Calculated properties

Compound, Symmetry, Method, Remark, Energy relative to the composition-weighted average of BaCoO₂ and SrCoO₂ in their P3121 forms [meV atom⁻¹]
Ba2SrCo3O6, C2, r2SCAN, doubtful: it includes the strain energy of another functional's geometry, -3.757